[DFT (PBEsol)] Pd2Si [P-62m], Fe2P-type structure, in shear on (01-10) along [0001], other stresses relaxed (remark: past the first instability in r2SCAN): true (Cauchy) shear stress when sheared by 10.5% = 10.4 GPa, true (Cauchy) shear stress when sheared by 14% = 12.9 GPa, true (Cauchy) shear stress when sheared by 15.8% = 13.5 GPa, true (Cauchy) shear stress when sheared by 17.5% = 13.0 GPa
[LAK on r2SCAN geometries] a-In-Ga-O (cation ratio In:Ga = 1:5), O atom (bonded to 3 Ga; 2.72 Å from the defect) at an O vacancy with one H 2.9 Å away (charge -1; as H on metal; the missing O was bonded to 4 Ga; the metals nearest to the vacant site are Ga at 1.4 Å, Ga at 1.5 Å, Ga at 2.4 Å, Ga at 3.5 Å and Ga at 3.8 Å) (remark: such values missed their lab check; a learned potential made the glass; metals trap two of the electrons, and in HSE06 such forms are almost never as stable as charge +1): ¹⁷O quadrupolar coupling constant C_Q = 5.52 MHz
[LAK ΔSCF on r2SCAN geometries] a-InGaZnO (In:Ga:Zn = 1:1:4), metal with a share of the trapped electrons at interstitial H (charge -1; with two electrons trapped on metals) (remark: not checked against measurements; a learned potential made the glass; without the cell's charged background, about 0.2 eV higher per unit of positive charge; some sites may ionize in a larger cell; some sites aren't minima in HSE06; some sites include a lasting rearrangement of the glass; most sites are probably less stable than at charge +1): mean In 3d core-level binding-energy shift over 26 In sites (relative to the In mean in the defect-free film) = -0.47 eV, lowest shift in In 3d core-electron binding energy (ΔCEBE) among 26 indium sites, measured from the indium mean in the defect-free film = -0.84 eV, highest In 3d core-level shift among 26 In sites, relative to the mean In 3d binding energy of the defect-free film = 0.14 eV, average In 3d chemical shift for indium bonded to 3 O (12 sites, relative to the mean indium binding energy in the defect-free film) = -0.39 eV, average In 3d chemical shift for indium bonded to 4 O (10 sites, relative to the mean indium binding energy in the defect-free film) = -0.49 eV, average In 3d chemical shift for indium bonded to 5 O (3 sites, relative to the mean indium binding energy in the defect-free film) = -0.67 eV
[r2SCAN+rVV10] Si(111) with one Cl on each top Si atom, etch step (*Si)3SiCl + Br2(g) → (*Si)2SiBrCl + *SiBr (Br2 breaking the Si-Si back bond), 1.15 nm² cell: ΔZPE of adsorption before reaction = 0.01 eV
[optB88-vdW//rev-vdW-DF2] reaction Ru(chd)(CO)3* → Ru(chd)(CO)2* + CO* on Al-terminated RuAl(100) precovered with 4.3 C2H5 per nm², 1.61 nm² cell, chd: 1,3-cyclohexadiene (remark: the same calculation in rev-vdW-DF2 missed its lab check on clean surfaces' barriers; the saddle has no imaginary mode on a rigid slab; DFT didn't follow the whole path): activation energy (Ea) relative to the adsorbed reactant state = 1.29 eV, energy of the activated complex relative to the reactant in the gas phase = 0.38 eV, ΔEa,app (covered − clean), with gas-phase reference states = 1.43 eV
[r2SCAN meta-GGA] diamond-cubic Ge [Fd-3m], C on Ge's site next to N on Ge's site, at the measured lattice, charge -3, C1 symmetry, local vibrational mode: the 4th highest of 5: harmonic vibrational frequency = 422 cm⁻¹, harmonic frequency ω with nitrogen-15 substituted for the defect's nitrogen-14 atom = 420 cm⁻¹, harmonic LVM frequency (defect carbon as ¹³C instead of ¹²C) = 409 cm⁻¹
[optB86b-vdW on r2SCAN geometries] platinum dialuminide (PtAl2) [Fm-3m], substitutional rhenium impurity at the platinum site (Re_Pt) (remark: not checked against measurements): solution energy of Re relative to bulk Re and bulk Pt = 3.41 eV
[r2SCAN + transition-state theory with a kT/h prefactor] Si dangling bond back-bonded to three O atoms near the SiO2/Si(110) interface, 4.3 Å into the amorphous SiO2 from interface 2, total charge 0, reaction: Si-H + HF → Si-F + H2 (remark: one path at one site in one model; the reactants have a lower arrangement; not checked against measurements): order of magnitude, log10(k/s⁻¹), of the forward rate with zero-point vibrational energy correction at 125 °C = -1.2, order of magnitude, log10(k/s⁻¹), of the forward rate with zero-point vibrational energy correction at 400 °C = 4.8
[HSE06 hybrid DFT] m-hafnium dioxide, titanium–hydrogen defect pair (Ti_Hf–H_i), net spin 0 μB at charge -1 and 1 μB at charge -2, in a metastable form at charge -1 (remark: one charge is never the lowest (negative U); the pair isn't bound at some charges; such values missed their lab check): Franck–Condon relaxation energy in charge state -1 after a vertical transition from charge state -2 = 1.04 eV, Huang–Rhys factor S for relaxation in charge state -1 from the geometry of charge state -2 = 19, effective vibrational quantum ħΩ at charge -1 along the generalized coordinate Q between charge states -1 and -2 = 48 meV, Franck–Condon relaxation energy in charge state -2 after a vertical transition from charge state -1 = 1.09 eV, Huang–Rhys factor S for relaxation in charge state -2 from the geometry of charge state -1 = 21, effective vibrational quantum ħΩ at charge -2 along the generalized coordinate Q between charge states -1 and -2 = 46 meV
[DD-PBE0 on r2SCAN geometries] extra La atom in PSG with P:Si = 1:8, charge +1, mean over cells (remark: not checked against measurements; the glass is a bond-switching model; a lower path may be missing): barrier for 10 Å migration out of its deepest site = 2.70 eV
[HSE06+rVV10 on r2SCAN+rVV10 geometries] one Sr atom on suspended single-layer 1H-MoTe2 containing one Mo vacancy (remark: not checked against measurements; leaving the opening costs more): barrier to cross the sheet from its most stable binding site = 2.28 eV
[r2SCAN with HSE06 band edges + a polaron self-interaction correction] zincblende zinc monoselenide [F-43m], substitutional bismuth impurity at the zinc site (Bi_Zn) (remark: spin-orbit coupling matters here, and is left out; the host's gap may be too narrow): E(+/0) - E_VBM = 1.91 eV, E_CBM - E(+/0) = 0.51 eV
[transition-state theory on rev-vdW-DF2//r2SCAN+rVV10] hydroxylated β-phase Ga2O3(010) surface, with terminal and bridging OH densities of 5.8 and 5.8 nm⁻², reaction O-H* + SiCl4 → O-SiCl3* + HCl (first ligand exchange), 1.37 nm² cell (remark: r2SCAN+rVV10 missed its lab check on barriers; a higher saddle may lie on the way): log10(r/s⁻¹) per free site from the gas at 1 Torr and 100 °C = 3.4, log10(r/s⁻¹) per free site from the gas at 1 Torr and 200 °C = 2.8, log10(r/s⁻¹) per free site from the gas at 1 Torr and 300 °C = 2.5, log10(r/s⁻¹) per free site from the gas at 1 Torr and 400 °C = 2.3
[harmonic transition-state theory on optB88-vdW//rev-vdW-DF2] Si3H8* → SiH3SiH2* + SiH3* on tetragonal WSi2(112) (Si-terminated) with 4.0 N(CH3)2/nm² preadsorbed, 1.24 nm² cell (remark: the same calculation in rev-vdW-DF2 missed its lab check on clean surfaces' barriers): log10 of the forward rate coefficient in s⁻¹ at 200 °C = -9.4, log10 of the forward rate coefficient in s⁻¹ at 300 °C = -5.9, log10 of the forward rate coefficient in s⁻¹ at 400 °C = -3.4, log10 of the reverse reaction rate per site in s⁻¹ at unit coverages and 300 °C = -9.2, log₁₀ of the reaction probability per gas-surface collision at 300 °C, without blocking by the layer = -17.6
[TASK on r2SCAN+rVV10 geometries] RuO2/o-Hf0.5Zr0.5O2/RuO2 stack in short circuit ((001)-oriented Pca2_1 film, O-terminated (100) electrodes), 8 cation planes thick, ordered alloy, rutile RuO2 strained to fit the film, abrupt single-domain model, polarization counted from cubic fluorite, with 1/2 N added for each outermost cation at its top interface, polarized toward the top interface (remark: not checked against measurements; sensitive to spin; sensitive to spin in the reference capacitor; the reference film became distorted at an interface): change in electron barrier height at the top interface relative to the stoichiometric interface = 1.33 eV
[rev-vdW-DF2] bare rutile TiO2(110), ordered monolayer of the sulfonic acid C6H6O3S (R-SO3H → RSO3* + H*, R = phenyl, H* on a surface anion), 5.23 molecules per nm², 2 per cell (remark: not checked against measurements; sensitive to the slab's thickness; not every molecule is bonded to the surface; protons moved, so the layer isn't quite the equation's product): average reaction energy per adsorbate (uncoated surface and gas as reference, negative = favourable) = -1.68 eV, monolayer formation energy per unit area from the uncoated surface and the gas (negative if favourable) = -8.8 eV/nm²
[r2SCAN meta-GGA] indium monophosphide (InP) [F-43m], Ti substituting for In at the In core of a 30° Shockley partial, Burgers vector 1/6⟨112⟩, line along ⟨110⟩, glide plane (111), core structure: glide set, with its core atoms paired along the line, one defect per 16.7 Å of line (remark: this method missed its lab check in Si): defect–dislocation binding energy at EF = EV + 0.56 eV, positive for attraction = 0.50 eV, defect–dislocation binding energy at EF = EV + 1.01 eV, positive for attraction = 0.25 eV
[rev-vdW-DF2] α-cristobalite SiO2(101) with 4.9 single silanols per nm², band of the O-H stretch of OH bonded to Hf (the highest in wavenumber of 3 such; one mode per cell) at the reacting site before the step Hf-O-H* + InMe3 → Hf-O-InMe2* + CH4 (earlier: HfCl4 binds at O-H and loses Cl as HCl, then H2O replaces the grafted group's Cl with OH, releasing HCl (three times)), 1.6 nm² cell: avg. bond length (stretching bonds) = 0.964 Å
[HSE06 hybrid DFT] Tb-doped polar orthorhombic ZrO2 (Pca2₁) with Tb on 18.8% of cation sites and charge-compensating vacancies on 4.69% of O sites, stress-free, one quasi-random Zr26Tb6O61 cell, single domain, axis 1 the long one and 3 along the polarization as counted from fluorite (remark: not checked against measurements; the polar phase is strongly distorted; a more distorted form of the stress-free polar phase is lower): elastic tensor component C11 = 296 GPa, elastic tensor component C22 = 372 GPa, elastic tensor component C33 = 372 GPa, elastic tensor component C23 = 127 GPa, elastic tensor component C13 = 91 GPa, elastic tensor component C12 = 118 GPa
[LC-ωPBE-D3(BJ)/SMD//B3LYP-D4] Ge-O bond-breaking reaction in wet etching of Ge silicate by aqueous HCl (cluster model GeF3-OSi(OH)3), 3 further explicit waters, etchant at 1 mol/L, its parts already together, associative path (remark: this method missed its lab check; the change with temperature is unreliable): log10 k (Eyring, per bond, k in s⁻¹, 80 °C, 1 M preassociated etchant) = 8.2
[PBEsol ΔSCF on r2SCAN geometries] HfZrO4 [Pc], Ta on Hf's site next to a vacancy of O, polar orthorhombic phase, Hf and Zr in alternate (001) planes, charge +1, on the O site with 2 Hf at 2.13 to 2.25 Å and 2 Zr at 2.13 to 2.26 Å, atom: O with 1 Ta at 1.93 Å, 1 Hf at 2.20 Å and 1 Zr at 2.24 Å, 1.9 Å from the defect (remark: such values missed their lab check): O 1s binding energy shift with respect to the corresponding site in the pristine bulk = 0.46 eV, O 1s core-level shift with respect to the site-averaged pristine bulk value = 0.23 eV
[PBEsol on rescaled r2SCAN geometries] titanium trialuminide (Al3Ti) [I4/mmm], freestanding nanowire (growth direction [100], diameter 1.02 nm), D022 structure, 20 atoms per repeat, as Al15Ti5, 300 K, current along the wire (remark: not checked against measurements; functionals differ widely on its moments): ballistic conductance for a Fermi level shift of -0.2 eV = 5.24 G₀, ballistic conductance for a Fermi level shift of -0.1 eV = 5.55 G₀, ballistic conductance for a Fermi level shift of +0.1 eV = 4.84 G₀, ballistic conductance for a Fermi level shift of +0.2 eV = 4.13 G₀
[RPBE] Pd2Al3 [P-3m1], D513 structure, in tension along [10-10], other stresses relaxed (remark: not checked against measurements): engineering strain at the peak of the tensile stress–strain curve = 20 %
[r2SCAN + harmonic transition-state theory] an extra H atom in amorphous Ru70Ta30, mean over cells, no tunneling (remark: this method missed its lab check on diffusion barriers; for H in metallic glasses such barriers are mostly above the measured ones; a learned potential made the glass; may be off by several orders of magnitude): lg(D/(m²·s⁻¹)) at 25 °C = -16.8, lg(D/(m²·s⁻¹)) at 100 °C = -14.7, lg(D/(m²·s⁻¹)) at 400 °C = -11.1
[rev-vdW-DF2] SiH3CH3* → SiH2CH3* + H* on NiSi(111) (Ni/Si-terminated) with 0.6 nm⁻² of preadsorbed 1,4-diisopropyl-1,4-diazabutadiene, 1.54 nm² cell, iPr-dad: 1,4-diisopropyl-1,4-diazabutadiene (remark: this method missed its lab check on clean surfaces' barriers; the saddle is mainly another motion than the bond's breaking; the clean surface's cell may differ in width; it binds differently on the clean surface): ΔEa,app (covered − clean), with gas-phase reference states = 0.03 eV
[BEEF-vdW on rev-vdW-DF2 geometries] clean gold (111) surface, ordered monolayer of the amine C8H19N (R-NH2 → RNH2*, R = octyl), 3.92 molecules per nm², 2 per cell (remark: not checked against measurements; without the herringbone reconstruction): work function of the unfunctionalized surface = 5.39 eV
[rev-vdW-DF2] atomic N adsorbed on Ir(111) precovered with 1.9 (EtCp) per nm², 1.61 nm² cell: Bader charge on the adsorbate (net) = -0.78 e, Δφ on adsorption = 0.11 eV, maximum harmonic vibrational wavenumber of the adsorbate = 535 cm⁻¹
[optB88-vdW//rev-vdW-DF2] Al(CH3CH(CH2)CH3)(hfac) adsorbed on Al/Cu-terminated η2-CuAl(001) (axes b < c < a), hfac: hexafluoroacetylacetonate (remark: the same calculation in rev-vdW-DF2 missed its lab check): formation energy (reference states: Al(s), CH4(g), H2O(g), HF(g), H2(g)) = 6.76 eV
[r2SCAN meta-GGA] germanium(II) telluride (GeTe) [R3m], polar rhombohedral structure, in hydrostatic tension: σ_hyd (tensile, mean linear strain 5%) = 1.66 GPa, σ_hyd (tensile, mean linear strain 6%) = 1.48 GPa
[r2SCAN-D4/SMD//B3LYP-D4] aqueous reaction Si(NH2)3-NH2 + OH⁻ (Si–N scission, SiN_x cluster model), 2 further explicit waters, etchant at 1 mol/L, associative path (remark: this method missed its lab check): Gibbs free energy of the reactant complex relative to the separated reactants at 25 °C = 21.7 kJ/mol, Gibbs free energy of the first transition state (Si-O bond formation and H transfer) relative to the separated reactants at 25 °C = 68.4 kJ/mol, Gibbs free energy of the first intermediate (adduct) relative to the separated reactants at 25 °C = 36.8 kJ/mol, Gibbs free energy of the second intermediate (adduct) relative to the separated reactants at 25 °C = 22.8 kJ/mol, ΔG(TS3, Si–N cleavage) vs. separated reactants at 25 °C = 30.8 kJ/mol, relative free energy of the product complex (PC) at 25 °C, with the sum of the isolated reactants set to zero = -36.6 kJ/mol
[rev-vdW-DF2] Sc(N(CH3)2)3 adsorbed on Al/Sc-terminated Al3Sc(111) precovered with 15.3 Al per nm², 2.03 nm² cell (remark: the surface itself rearranges; an adsorbed state may be short-lived): minimum adsorbate–surface Sc–Al distance = 2.92 Å, minimum adsorbate–surface N–Al distance = 1.95 Å, longest intra-adsorbate Sc-N bond length = 2.31 Å, C–N bond distance in the adsorbate = 1.48 Å
[HSE06-D3(BJ)//r2SCAN+rVV10] non-crystalline Si3N4 with areal densities of 4.3 fluorine atoms/nm² and 4.3 NH groups/nm², etch step (*N)2(*NH)SiF + H2O(g) → (*N)(*NH)SiF(OH) + *NH (H2O breaking the Si-N back bond (to *N)), at the Si that starts bonded to F at 1.59, N at 1.69, N at 1.80 and N at 1.84 Å, whose 1.84 Å bond breaks, 1.16 nm² cell (remark: one patch of a glass that a learned potential made; one site of one small amorphous model; the surface is metastable, as it has a lower form): calculated electronic band gap of the thin slab prior to the step, with surface states included = 4.96 eV, pre-reaction highest occupied energy level of the slab with respect to vacuum = -6.93 eV, E_LUMO − E_vac of the slab before reaction = -1.96 eV, calculated Eg of the thin slab at the TS, surface states included = 4.90 eV